Relaxed structures from a DFT study of an O vacancy near the interface of amorphous Al2O3 on bixbyite In2O3(001)

They can include metastable forms and reference structures, such as a clean host or a free molecule. Learned potentials proposed many of the starting structures, and made any amorphous part.

A periodic cell (Al88In96O275), relaxed in HSE06:
459
Lattice="10.1571 10.1571 0 -10.1571 10.1571 0 0 0 26.5713" pbc="T T T"
O -0.621 3.206 0.026
O -8.593 11.279 0.033
O -0.566 13.359 -0.002
O -3.753 3.958 0.199
O 1.938 4.52 0.239
O -3.648 14.146 0.178
O 3.852 9.455 0.345
O 1.945 14.635 0.254
O -6.293 9.463 0.361
In 2.649 7.747 0.93
In -7.485 7.761 0.962
In 0.08 4.939 1.074
In 0.21 9.838 1.08
In -2.274 12.83 1.141
In 0.084 15.093 1.083
In 0.199 19.961 1.104
In -2.325 2.672 1.152
In 2.705 2.804 1.228
In 5.312 5.407 1.218
In 7.596 7.725 1.155
In -2.545 7.752 1.151
In 2.709 12.934 1.24
In -4.803 5.426 1.282
In -4.881 10.715 1.262
In 5.268 10.702 1.254
O -0.865 1.22 2.116
O 1.172 6.425 2.141
O -3.846 9.084 2.134
O 6.3 9.074 2.137
O -0.846 11.391 2.112
O 1.193 16.569 2.147
O -5.972 14.186 2.247
O 4.182 14.192 2.249
O -6.151 6.782 2.337
O 3.983 6.776 2.303
O -8.447 9.142 2.434
O 1.706 9.158 2.409
O -1.43 4.126 2.491
O -3.359 6.341 2.53
O -1.087 8.661 2.474
O -1.407 14.282 2.494
O -3.396 16.468 2.518
O -1.094 18.794 2.486
O -6.505 11.494 2.555
O 3.651 11.483 2.551
O -3.665 11.873 2.636
O 6.476 11.863 2.643
O 1.358 3.628 2.673
O 1.372 13.771 2.683
In 2.641 5.237 3.313
In -2.337 10.275 3.336
In 7.813 10.264 3.337
In 2.646 15.387 3.324
In -0.188 2.665 3.684
In 5.506 7.741 3.66
In -4.638 7.759 3.675
In 0.475 7.753 3.651
In -0.178 12.828 3.697
In 0.479 17.899 3.662
In -5.251 12.83 3.768
In 4.905 12.828 3.771
In -7.499 10.307 3.998
In 2.657 10.3 3.994
In -2.366 5.22 4.069
In -2.377 15.373 4.058
O 1.343 1.698 4.838
O -1.053 6.805 4.809
O -6.152 8.722 4.762
O 4 8.712 4.752
O 1.348 11.851 4.843
O -3.722 13.828 4.831
O 6.436 13.833 4.83
O -1.057 16.952 4.808
O 3.649 4.134 4.913
O 1.725 6.353 4.878
O -3.371 9.183 4.858
O 6.78 9.175 4.856
O -1.413 11.425 4.874
O 8.738 11.423 4.874
O 3.654 14.286 4.918
O 1.726 16.507 4.886
O -3.838 6.433 5.237
O 6.314 6.43 5.233
O -8.906 9.106 5.216
O 1.249 9.105 5.207
O -0.953 4.029 5.264
O -6.065 11.487 5.284
O 4.092 11.481 5.279
O -0.958 14.186 5.265
In 0.151 0.494 6.227
In -2.383 2.692 6.232
In 2.681 2.703 6.231
In 0.156 5.583 6.226
In -7.487 7.775 6.22
In -2.404 7.776 6.215
In 2.671 7.771 6.215
In 7.75 7.773 6.211
In -4.931 9.965 6.213
In 5.227 9.96 6.207
In 0.154 10.649 6.228
In -2.383 12.85 6.234
In 2.686 12.856 6.235
In -4.943 15.052 6.241
In 5.218 15.053 6.244
In 0.152 15.737 6.23
O 1.269 4.05 7.213
O -6.061 6.438 7.2
O 4.095 6.436 7.2
O -0.976 9.119 7.177
O -3.818 11.516 7.184
O 6.338 11.515 7.18
O 1.27 14.204 7.209
O -0.98 19.276 7.174
O -6.515 9.203 7.547
O 3.641 9.201 7.541
O -1.039 1.728 7.643
O -3.358 4.124 7.56
O -1.424 6.362 7.557
O 1.335 6.814 7.644
O -3.749 8.753 7.623
O 6.407 8.752 7.622
O -8.443 11.44 7.588
O 1.716 11.437 7.588
O -1.039 11.882 7.641
O -3.362 14.281 7.56
O -1.426 16.521 7.556
O 1.334 16.972 7.648
O -6.133 13.821 7.676
O 4.027 13.822 7.677
In 2.683 5.245 8.438
In -2.403 10.324 8.403
In 7.752 10.326 8.4
In 2.684 15.403 8.436
In 0.499 2.706 8.768
In -5.295 7.796 8.752
In -0.205 7.786 8.761
In 4.862 7.795 8.751
In -4.584 12.865 8.777
In 0.498 12.862 8.765
In 5.578 12.866 8.777
In -0.206 17.948 8.759
In -2.385 5.25 9.094
In -7.477 10.329 9.108
In 2.682 10.325 9.107
In -2.389 15.409 9.092
O -3.74 6.83 9.836
O 6.416 6.831 9.835
O -1.033 3.675 9.877
O 1.332 8.762 9.885
O -1.43 9.215 9.93
O 8.728 9.221 9.927
O -3.362 11.45 9.935
O 6.799 11.454 9.935
O -6.138 11.895 9.936
O 4.021 11.895 9.929
O -1.04 13.83 9.864
O 1.329 18.925 9.889
O 1.713 4.134 9.988
O 3.636 6.391 9.963
O 1.711 14.29 9.98
O 3.636 16.551 9.962
O -3.782 4.076 10.303
O -0.959 6.439 10.33
O -6.069 9.162 10.314
O 4.09 9.161 10.313
O -3.788 14.23 10.302
O -0.963 16.6 10.325
O 1.258 1.373 10.357
O 1.258 11.526 10.352
In -2.365 2.728 11.281
In 2.684 2.695 11.35
In 0.15 4.892 11.31
In -4.903 5.62 11.28
In 5.253 5.617 11.28
In -7.472 7.833 11.3
In -2.427 7.797 11.276
In 2.687 7.829 11.301
In 7.73 7.807 11.271
In 0.124 10.002 11.296
In -4.958 10.697 11.322
In 5.201 10.703 11.319
In -2.372 12.878 11.275
In 2.683 12.851 11.341
In 0.142 15.048 11.297
In 0.122 20.168 11.3
O -3.863 9.146 12.217
O 6.298 9.159 12.22
O -6.018 14.208 12.177
O 4.135 14.213 12.164
O 1.239 16.599 12.343
O -0.974 1.389 12.378
O 1.245 6.437 12.357
O -0.978 11.535 12.366
O -3.351 6.376 12.606
O -1.055 8.775 12.63
O 1.685 9.201 12.649
O -3.733 11.972 12.627
O 6.424 11.992 12.62
O -1.401 14.287 12.627
O -3.35 16.54 12.595
O -1.057 18.946 12.626
O -1.388 4.135 12.651
O -6.126 6.888 12.681
O 4.037 6.888 12.682
O -8.47 9.208 12.659
O 1.359 13.821 12.741
O 1.374 3.666 12.764
O -6.534 11.482 12.85
O 3.629 11.484 12.838
In 2.754 5.284 13.399
In -2.475 10.294 13.416
In 7.68 10.311 13.423
In 2.734 15.444 13.381
In 0.397 7.756 13.795
In -5.227 12.898 13.85
In 4.928 12.922 13.839
In 0.404 17.927 13.785
In -0.155 2.748 13.926
In -4.642 7.762 13.925
In 5.532 7.759 13.919
In -0.162 12.896 13.903
In -2.276 15.48 14.141
In -2.27 5.326 14.159
In -7.597 10.238 14.287
In 2.569 10.233 14.264
O 3.906 4.308 14.831
O 3.824 14.425 14.807
O -1.222 17.152 14.846
O -1.229 6.993 14.88
O -3.172 8.969 14.862
O 6.998 8.97 14.861
O -5.992 9.071 14.984
O 4.187 9.082 14.972
O 1.066 1.434 15.093
O -3.419 3.607 15.09
O 1.066 11.576 15.063
O -3.435 13.726 15.059
O 6.139 6.161 15.242
O 2.152 6.286 15.249
O -1.476 11.286 15.185
O 8.684 11.3 15.199
O -4.364 11.414 15.211
O 5.821 11.451 15.176
O -4.033 6.172 15.256
O -0.81 14.332 15.312
O 2.136 16.452 15.252
O -0.782 4.175 15.363
O 1.122 8.917 15.415
O 1.105 19.077 15.436
Al -2.902 12.161 15.777
Al 7.272 12.192 15.79
Al -2.171 8.081 15.94
Al 8.021 8.081 15.923
Al 4.8 10.344 16.047
Al -0.011 0.19 16.096
Al -5.39 10.312 16.094
Al -0.01 10.336 16.075
O 3.351 11.34 16.245
Al -4.157 14.885 16.211
Al -4.121 4.765 16.259
Al 3.109 4.967 16.3
O -6.824 11.333 16.274
Al 3.05 15.095 16.279
O 1.657 3.9 16.442
O 1.595 14.033 16.409
Al 0.104 4.785 16.743
Al 1.739 7.325 16.663
Al 1.917 12.255 16.709
Al 0.042 14.936 16.71
Al 1.66 17.457 16.677
Al 1.922 2.109 16.755
O -1.013 9.059 16.897
O -1.016 19.229 16.911
O 4.638 14.268 17.12
O 0.196 6.512 17.219
O -5.515 14.254 17.157
O 0.095 16.666 17.2
O 7.079 7.626 17.336
O -2.707 15.022 17.348
O -2.684 4.908 17.403
O -3.107 7.629 17.359
O 0.631 1.089 17.543
O 5.674 9.986 17.506
O 0.634 11.244 17.514
O -2.84 12.215 17.543
O 3.05 6.243 17.594
O -4.601 9.908 17.59
O 7.342 12.263 17.56
O 2.837 16.275 17.64
O 1.467 8.558 17.977
O 1.44 18.645 18.04
Al -0.276 8.145 18.324
O -0.405 14.097 18.299
Al -0.331 18.274 18.348
Al -2.131 3.516 18.421
O -0.357 3.968 18.362
Al -2.576 6.353 18.401
Al -2.173 13.641 18.395
Al -2.676 16.449 18.371
O 2.435 2.804 18.512
Al 5.896 8.421 18.459
O 2.452 12.937 18.453
Al -4.319 8.317 18.582
Al -6 13.398 18.608
Al 4.172 13.361 18.552
Al -3.649 10.988 18.704
Al 6.546 11.021 18.715
O 4.201 8.236 18.904
O -6.025 7.984 18.977
O 5.957 6.495 19.193
Al 3.832 6.441 19.298
Al 2.598 8.755 19.291
Al -9.418 10.84 19.276
Al 0.75 10.877 19.256
Al 1.089 13.751 19.328
O -3.939 6.615 19.42
O -1.251 6.974 19.43
Al -7.564 8.71 19.362
O -5.112 12.009 19.373
O 5.009 11.969 19.368
Al 3.332 16.364 19.399
O -1.379 17.1 19.429
Al 1.095 3.564 19.454
O -3.33 9.428 19.58
O 6.839 9.42 19.567
O -0.41 9.537 19.593
O -0.436 19.67 19.612
O -3.213 3.913 19.729
O 4.196 4.607 19.716
O -3.246 14.096 19.697
O 4.292 14.718 19.658
O -7.722 10.417 19.763
O 2.436 10.437 19.776
O -2.43 11.625 20.034
O 2.219 7.248 20.11
O 7.709 11.599 20.058
O 0.294 12.362 20.148
O 0.278 2.157 20.198
O 1.874 15.045 20.223
O 2.107 17.478 20.315
O 1.815 4.679 20.619
Al -4.219 5.314 20.592
Al -1.921 9.849 20.64
Al -4.269 15.478 20.619
Al 8.232 9.842 20.665
Al 3.941 11.18 20.768
Al -6.269 11.253 20.796
Al -3.694 12.737 20.888
Al 6.516 12.733 20.933
O 4.457 6.463 21.142
O -5.876 6.244 21.221
Al -1.638 6.812 21.227
Al -1.604 16.946 21.247
Al 3.591 4.035 21.43
Al 1.592 6.291 21.437
Al 3.702 14.399 21.422
Al -0.925 12.431 21.529
O 3.106 12.635 21.514
Al -0.851 2.266 21.628
Al 1.659 16.312 21.639
O -2.86 5.689 21.735
O -4.625 11.39 21.733
O 5.544 11.393 21.741
O -2.881 15.861 21.691
O -2.286 8.393 21.785
O 7.885 8.38 21.797
O -6.415 9.471 21.773
O 3.729 9.517 21.78
O -4.741 14.095 21.767
O 5.462 14.101 21.793
O -0.125 6.169 21.945
O -0.984 10.701 21.998
O 9.177 10.688 22.044
O -0.117 16.275 21.983
O -2.365 2.968 22.117
O -2.424 13.12 22.087
Al -6.177 7.707 22.196
Al 4.024 7.754 22.218
O 0.126 13.549 22.477
O 0.194 3.387 22.58
O 2.475 14.825 22.664
O 2.397 7.27 22.751
Al 1.805 13.025 22.793
O 1.482 11.146 22.947
O 2.398 17.488 22.874
Al 1.839 2.797 22.996
O 2.826 4.333 23.012
O -8.659 11.118 22.952
Al -3.211 4.252 23.091
Al -3.252 14.383 23.084
Al -7.198 10.148 23.194
Al 2.936 10.198 23.192
Al -3.236 8.327 23.333
Al 0.007 0.062 23.43
Al -0.19 4.992 23.36
Al 6.944 8.303 23.352
Al -0.001 10.244 23.388
Al -0.209 15.109 23.386
O -4.94 7.731 23.49
O 5.225 7.767 23.532
Al -4.438 11.365 23.475
Al 5.734 11.354 23.488
O 0.128 8.572 23.929
O -3.267 10.046 23.98
O 6.901 10.028 23.991
O 0.117 18.717 23.971
O -1.709 4.737 24.144
O -6.049 11.079 24.137
O 4.109 11.092 24.133
O -1.741 14.841 24.143
O -4.022 5.398 24.183
O -4.007 12.902 24.176
O 6.171 12.894 24.18
O -4.046 15.554 24.163
O -2.209 7.445 24.434
O -2.197 17.543 24.435
O 0.933 5.828 24.475
Al 1.772 7.652 24.475
Al 1.763 17.856 24.549
O 2.523 9.311 24.599
O 1.634 13.312 24.576
O 0.855 16.018 24.551
O 1.637 3.039 24.741
O -7.662 9.355 24.653
O -0.675 1.023 24.815
O -0.675 11.214 24.767
Al -5.329 6.344 24.901
Al 4.85 6.37 24.916
Al 2.395 4.783 25.093
Al 2.314 15.011 25.146
Al -2.649 5.869 25.225
Al -2.662 15.969 25.244
O 4.097 14.731 25.268
O 3.152 6.804 25.386
Al -0.699 7.83 25.395
Al -2.241 10.527 25.376
Al 7.914 10.481 25.404
Al -0.7 17.922 25.412
O 4.184 4.609 25.526
O 3.138 16.962 25.466
Al 0.468 12.404 25.565
Al -4.85 13.398 25.636
Al 5.248 13.414 25.587
Al 0.423 2.198 25.669
Al 3.218 10.601 25.741
Al -6.944 10.619 25.767
O -4.125 6.712 26.297
O 6.055 6.729 26.295
O 0.891 8.071 26.3
O 8.611 9.126 26.335
O -1.532 9.181 26.323
O 0.887 18.22 26.337
O 4.2 12.144 26.439
O -1.356 6.371 26.519
O -3.227 11.335 26.524
O 1.583 11.305 26.506
O 6.932 11.296 26.546
O -5.946 12.141 26.452
O -1.358 16.487 26.539
